Simulation summary

We ran DFT (PBEsol) on HNb [No. 139] (+1.5% biaxial strain parallel to (001)) and found that its min. optical phonon freq. at Γ (imag. as negative) is -445.1 1/cm.

We ran PET-OMat-S (machine-learned potential) on FeCoAgPb [F-43m] and found that its atomic volume is 16.8 Å³ per atom.